{"compound": "an O vacancy with added H and OH near the interface of SiO2 on Si0.75Ge0.25(001) strained to Si", "system": "0.3 Å into the Si0.75Ge0.25 from interface 1", "method": "hybrid DFT (HSE06)", "remark": "one site in one model; a lower structure may be missing; not checked against measurements", "passivation energy relative to molecular H2 and O2, E_F at Si0.75Ge0.25 mid-gap, negative when exothermic [eV]": -3.72, "passivation reaction energy (negative if exothermic) from H2O (Fermi level at mid-gap of Si0.75Ge0.25) [eV]": -1.11}